{"compound": "LaBaS₂F(100) slab", "space_group": "P4/nmm", "system": "slab thickness = 8.3 Å", "method": "DFT-PBEsol", "valence band maximum below the vacuum level [eV]": 5.14}